Simulation summary

r2SCAN meta-GGA predicts that an O atom (bonded to 2 Ga and 1 Zn; 2.57 Å from the defect) at an O vacancy holding two H (charge 0; as two H on metals; the missing O was bonded to 2 Ga and 1 Zn; nearest metals Ga at 1.7 Å, Zn at 1.8 Å, Ga at 2.1 Å, Ga at 3.0 Å and Ga at 3.3 Å) in non-crystalline Ga-Zn oxide of metal composition Ga:Zn = 2:1 (remark: such values missed their lab check; a learned potential made the glass) has a ¹⁷O quadrupolar coupling constant C_Q of 5.46 MHz and a quadrupolar asymmetry of 0.78.
r2SCAN with semicore states gives an O atom (bonded to 3 Ga at 1.83 to 2.01 Å) (the 5th highest in coupling of 5 such) in amorphous Ga$_{2}$O$_{3}$ (defect-free, quenched sample 6) (remark: such values missed their lab check; a learned potential made the glass) a ¹⁷O quadrupolar coupling constant C_Q of 4.60 MHz.
LAK on r2SCAN geometries predicts that an O atom (bonded to 1 In and 2 Ga; 2.84 Å from the defect) at an O vacancy with one H 3.6 Å away (charge -1; as H on metal; the missing O was bonded to 3 In and 1 Ga; the metals nearest to the vacant site are Ga at 1.3 Å, In at 1.7 Å, In at 2.6 Å, In at 2.6 Å and In at 3.7 Å) in non-crystalline In-Ga oxide of metal composition In:Ga = 3:1 (remark: such values missed their lab check; a learned potential made the glass; metals trap two of the electrons, and in HSE06 such forms are almost never as stable as charge +1) has a ¹⁷O quadrupolar coupling constant C_Q of 5.39 MHz.
r2SCAN meta-GGA predicts that an O atom (bonded to 4 In; 3.69 Å from the defect) at interstitial H (charge +1; as a hydroxyl; nearest metals In at 2.6 Å, In at 2.6 Å, In at 2.6 Å, In at 2.7 Å and In at 2.8 Å) in amorphous In$_{2}$O$_{3}$ (remark: such values missed their lab check; a learned potential made the glass) has a ¹⁷O quadrupolar coupling constant C_Q of -0.80 MHz and a quadrupolar asymmetry of 0.67.